First-principles data

At the revPBE level, InBi (P63/mmc, hexagonal) shows a mean Fermi velocity ⟨vF⟩ of 7.656 10⁵ m/s and an E − E(P4/nmm) of 89.99 meV atom⁻¹.